Within PBEsol, TlSrI₃ (space group Cmcm, no. 63) is found to have an effective mass of electrons of 0.48 mₑ.

Within r2SCAN, the (11-20) surface of InAlPAs (space group R3m) (4.1 Å film) (remark: doubtful: it includes the strain energy of another functional's geometry) is found to have a γ_surf of 0.60 J m-2.

Within WC, Nb₄C₃N (space group Pm3̄m, no. 221) is found to have a DOS within ~0.4 eV of EF of 0.390 states/eV per atom.

Mo₃CrS₄Se₄ (space group P3m1, no. 156) was studied in r²SCAN+rVV10, where its computed energy gap between occupied and unoccupied states equals 0.019 eV.

Within PBEsol, CuAl₃(110) (space group P4/mmm, no. 123) (7.9 Å thick layer) is found to have a work function Φ of 4.47 eV.

Within WC, P substituting for Se in a sheet of NbSSe (25% P) is found to have a DOS within ~0.4 eV of EF of 0.750 states/eV per atom.

Within PBE, the (100) surface of Ti4CN (space group I-4m2) (8.3 Å film) (remark: doubtful: it includes the strain energy of another functional's geometry) is found to have a γ_surf of 1.93 J m-2.

Within SevenNet-0 (machine-learned potential), Hf₂ZrSnO₈ (space group I4̄2m, no. 121) is found to have a volume of 11.6 Å³ per atom.

zinc-blende indium(III) arsenide(110) (space group F4̄3m, no. 216) (10.9 Å thick layer) was studied in RPBE, where its electron affinity χ equals 4.14 eV. Measurements on it find an electron affinity of 4.9 eV (single crystal, (110) face, photoelectric threshold minus gap).

Bi₂Sb₂Se₃Te₂S (space group Cm, no. 8) was studied in HSE06 (remark: doubtful: it includes the strain energy of another functional's geometry), where its mixing energy relative to Bi₂Sb₂Se₃Te₃ and Bi₂Sb₂Se₃S₃ in the Cm structure equals 18.46 meV atom⁻¹.

Within PET-MAD-S 1.6 (machine-learned potential), MgCuAs(001) (space group P4/nmm, no. 129) (12.5 Å thick layer) is found to have a γ_surf of 0.72 J m-2.

Ga₂SeS (space group P3m1, no. 156) was studied in HSE06@PBE, where its computed minimum direct band gap equals 1.954 eV.

Within revPBE, ZrTiSi₂(010) (space group P2₁/m, no. 11) (3.7 Å thick layer) is found to have a computed band-gap energy of 0.00 eV.

Sr₂HfTiO₆ (space group I4/m, no. 87) was studied in MACE-MPA-0 (machine-learned potential), where its frequency of the lowest Γ-point optical mode (negative values denote imaginary frequencies) equals -39.79 cm⁻¹.

Within MACE-MPA-0 (machine-learned potential), the (11-20) surface of WC-type MoN (space group P-6m2) (5.7 Å film) is found to have a γ_surf of 1.95 J m-2.

BaPbNb2O6 (space group P4/mmm) was studied in RPBE, where its DOS within ~0.4 eV of EF equals 0.286 states/eV per atom.